DFT results

## ordered SnSe0.5Te0.5, ultrathin sheet, biaxially strained in plane by +2%
r2SCAN results
electron affinity: 3.5 eV

## NiBrI, sheet
LAK results
remark: doubtful
electron affinity: 4.1 eV

## GeSb2Se2Te2, ultrathin sheet
LDA results
remark: doubtful
electron affinity: 5.4 eV

## GeSb2SeTe3, ultrathin sheet, biaxially strained in plane by -1.2%
RPBE results
remark: doubtful
electron affinity: 4.3 eV